Simulation summary

Formula; Space group; Case; Method; Remark; Result
Ni2Cu2AlIn; P3m1; 2 + 2 superlattice; PW91; -; electronic DOS in a window of about ±0.4 eV centered on the Fermi energy 0.634 states/eV per atom
ordered Mo0.5W0.5B2; P-3m1, no. 164; superlattice with a 4 + 4 repeat; GGA-PBEsol; -; electronic DOS in a window of about ±0.4 eV centered on the Fermi energy 0.288 states/eV per atom
Co2Pd2BiSbAs2; Pmm2, no. 25; superlattice with a 1 + 1 repeat; WC; -; electronic DOS in a window of about ±0.4 eV centered on the Fermi energy 0.713 states/eV per atom
CuPt-type GaAs0.5Sb0.5; -; -; LDA; -; electronic DOS in a window of about ±0.4 eV centered on the Fermi energy 0.047 states/eV per atom
TaNbS2Te2; P3m1, no. 156; -; rev-vdW-DF2; doubtful: the average over energy may be far from the value at the Fermi level itself, and can even change the other way; electronic DOS in a window of about ±0.4 eV centered on the Fermi energy 0.766 states/eV per atom
NbMoSe2S2; P-6m2, no. 187; superlattice with a 2 + 2 repeat; PBE+D3(BJ); doubtful; electronic DOS in a window of about ±0.4 eV centered on the Fermi energy 0.427 states/eV per atom
Fe2CoNiB4; Pm, no. 6; superlattice with a 1 + 1 repeat; GGA-PBE; -; "electronic DOS in a window of about ±0.4 eV centered on the Fermi energy 0.573 states/eV per atom; spin polarization near the Fermi level -37.57 %; maximum site-projected spin moment 0.889 μ_B"
tetragonal BaNi2As2; I4/mmm, no. 139; -; WC; -; electronic DOS in a window of about ±0.4 eV centered on the Fermi energy 0.765 states/eV per atom
InGaNAs; P3m1, no. 156; -; PBE+D3+SOC; -; electronic DOS in a window of about ±0.4 eV centered on the Fermi energy 0.098 states/eV per atom
AlW2; Fmmm, no. 69; -; GGA-PBE; -; electronic DOS in a window of about ±0.4 eV centered on the Fermi energy 0.506 states/eV per atom
CoNiTa4; P4/mmm, no. 123; superlattice with a 1 + 1 repeat; GGA-PBE; -; "electronic DOS in a window of about ±0.4 eV centered on the Fermi energy 1.167 states/eV per atom; spin polarization near the Fermi level 5.92 %; maximum site-projected spin moment 0.618 μ_B"
EuCd2As2; P-3m1, no. 164; -; LDA; -; "electronic DOS in a window of about ±0.4 eV centered on the Fermi energy 0.551 states/eV per atom; spin polarization near the Fermi level 75.11 %; maximum site-projected spin moment 6.767 μ_B"
Nb4AlGaC2; P-6m2, no. 187; superlattice with a 1 + 1 repeat; GGA-PBEsol; -; electronic DOS in a window of about ±0.4 eV centered on the Fermi energy 0.401 states/eV per atom
SrCaScReO6; F-43m, no. 216; superlattice with a 1 + 1 repeat; AM05; -; electronic DOS in a window of about ±0.4 eV centered on the Fermi energy 0.396 states/eV per atom
Mg2ZnCuO4; P-6m2; 1 + 1 superlattice; GGA-PBEsol; -; "electronic DOS in a window of about ±0.4 eV centered on the Fermi energy 0.219 states/eV per atom; spin polarization near the Fermi level -47.58 %; maximum site-projected spin moment 0.572 μ_B"
Ti2PdZn; P4/mmm; -; r²SCAN; -; electronic DOS in a window of about ±0.4 eV centered on the Fermi energy 1.004 states/eV per atom